Simulation summary

A neutral missing Pd atom in Mg6IrPd2 [P-3m1, No. 164] (36-atom supercell, referenced to the pure elements) was studied in HSE06 (remark: doubtful: it includes the strain energy of another functional's geometry), where its formation energy E_f equals 2.3 eV.
Neutral interstitial Li in Pb2ZrTiO6 (PZT 50/50) [P4mm, No. 99] (30-atom supercell, referenced to the pure elements) was studied in PBEsol, where its formation energy E_f equals -0.2 eV.
Within PBEsol, a neutral Ca-on-Rh antisite (site 4 of 4) in Ca3Rh8In [Cm] (36-atom cell, from the pure elements) is found to have a formation energy E_f of 0.9 eV.
A neutral Ge vacancy in LaPdZnGe2 [I-4m2] (25-atom cell, from the pure elements) was studied in rev-vdW-DF2 (remark: doubtful: it includes the strain energy of another functional's geometry), where its formation energy E_f equals 1.2 eV.
Within PBEsol, a neutral missing In atom (next to 2 As and 2 Sb) in In4PAs2Sb [P1, No. 1] (32-atom supercell, referenced to the pure elements) is found to have a formation energy E_f of 2.1 eV.
Within optB88-vdW, a neutral missing O atom (site 2 of 6) in ScZn3AlO6 [R3m, No. 160] (33-atom supercell, referenced to the pure elements) (remark: doubtful: it includes the strain energy of another functional's geometry) is found to have a formation energy E_f of 4.2 eV.
A neutral S antisite on the Se site in Pb4SSeTe2 [Pm, No. 6] (32-atom supercell, referenced to the pure elements) was studied in LDA (remark: doubtful: it includes the strain energy of another functional's geometry), where its formation energy E_f equals 0.0 eV.
Within SevenNet-l3i5 (machine-learned potential), a neutral Ga-on-Rh antisite (4-fold site) in Ca2Rh3NiGa4 [P-4m2] (30-atom cell, from the pure elements) is found to have a formation energy E_f of 0.9 eV.
Within SOGGA, a neutral Ti antisite on the Y site in Mg6YTi [P4/mmm, No. 123] (32-atom supercell, referenced to the pure elements) (remark: doubtful: it includes the strain energy of another functional's geometry) is found to have a formation energy E_f of 1.1 eV.
Within PBEsol, a neutral Ga antisite on the Mg site (next to 1 Ga, 10 Mg and 1 Mn) in Mg14MnGa [P-6m2, No. 187] (48-atom supercell, referenced to the pure elements) is found to have a formation energy E_f of -0.3 eV.
A neutral missing Cl atom in KTlCl2 [P4/mmm, No. 123] (32-atom supercell, referenced to the pure elements) was studied in r²SCAN, where its formation energy E_f equals 4.1 eV.
Within PBEsol, a neutral missing N atom in NpN (neptunium nitride) [Fm-3m, No. 225] (N-rich limit, 32-atom supercell) (remark: doubtful) is found to have a formation energy E_f of 3.8 eV.